| compound | space group | method | result |
|---|---|---|---|
| SrCaZnSbP | Cmc2_1, orthorhombic | r2SCAN+rVV10 | effective mass of electrons 0.62 m_e |
| AlVF5 | Immm | r2SCAN+U | m_e* along a 2.8 m_e |
| KRaBiTeO6 | P4/nmm, tetragonal | r2SCAN | average atomic basin volume of potassium from Bader analysis 18.3 Å³; average atomic basin volume of radium from Bader analysis 25.4 Å³; average atomic basin volume of bismuth from Bader analysis 16.7 Å³; average atomic basin volume of tellurium from Bader analysis 8.6 Å³; average atomic basin volume of oxygen from Bader analysis 14.4 Å³ |
| Na2Po | Fm-3m, cubic | r2SCAN+rVV10 | avg. Bader charge (Na) 0.82 e; avg. Bader charge (Po) -1.63 e |